First-principles data

We ran Boltzmann equation in r²SCAN on NaSi (sodium silicide) (#15) and found that its off-diagonal fraction κOD/κL at 300 K (BTE, r2SCAN) is 45.00 %, its κL anisotropy (max/min) at 300 K from the r²SCAN phonon BTE is 1.55, its minimum principal component of κph(300 K) from the BTE at the r²SCAN level is 0.60 W/m·K, its mean fractional phonon linewidth ⟨Γ/ω⟩ at T = 300 K from r²SCAN is 7.7 % and its average κL (r2SCAN, 300 K) is 0.73 W/m·K. We ran Boltzmann equation in r²SCAN on Ca3SnTe4 (P4/mmm) and found that its off-diagonal fraction κOD/κL at 300 K (BTE, r2SCAN) is 8.11 %, its κL anisotropy (max/min) at 300 K from the r²SCAN phonon BTE is 2.05, its minimum principal component of κph(300 K) from the BTE at the r²SCAN level is 1.29 W/m·K, its average relative linewidth ⟨Γ/ω⟩ at 300 K from the r2SCAN phonon Boltzmann equation is 3.95 % and its orientation-averaged phonon thermal conductivity at 300 K from r²SCAN Boltzmann transport calculations is 2.20 W/m·K.